{"formula": "C-face 3C-SiC(111) terminated with 2/3 ML CN and 1/3 ML As under −1% strain", "xc": "VASP (PBE)", "remark": "counted from the hydrogen-terminated face", "surface stress increment [N/m]": -6.73}
{"formula": "Ge(111) terminated with 2/3 Cl and 1/3 As under +3% strain", "xc": "PBEsol", "remark": "counted from the hydrogen-terminated face", "surface stress increment [N/m]": 0.405}
{"formula": "⅔ F + ⅓ CN on Si(111)", "xc": "Our DFT code (LDA)", "remark": "counted from the hydrogen-terminated face", "surface stress increment [N/m]": -0.311}